1. In3SbSe3 [P3m1], (11-20) surface: r2SCAN+rVV10 surface energy γ 0.76 J m-2
2. Bi2HgO2SeS [Pmm2, #25]: DFT (r2SCAN) magnetization M 0.00 μB per atom
3. YNHCl (0001) surface [R-3m, #166]: r2SCAN+D4 VBM depth below vacuum 7.12 eV
4. Na2Ba5Mg3H18 [R-3, #148]: DFT (r2SCAN) average volume per atom 15.1 Å^3/atom
5. BiCu2SbS4 [P3m1, #156]: hybrid DFT (HSE06) calculated E_gap 0.89 eV
6. AgCdBeAlS4 [Pc, #7]: r2SCAN+rVV10 density ρ 4.01 g/cm3, signed distance to the hull of all other phases (positive above) 13 meV per atom, energy of cohesion 4.00 eV atom⁻¹
7. Cd2RuCl6 [C2/m], (001) surface: r2SCAN+rVV10 VBM depth below vacuum 5.77 eV
8. Cs3BiO [Cm, #8]: hybrid DFT (HSE06) calculated Eg^dir 1.10 eV